In2AlP2As (Imm2) by r2SCAN meta-GGA (remark: doubtful: it includes the strain energy of another functional's geometry) → formation energy -0.48 eV per atom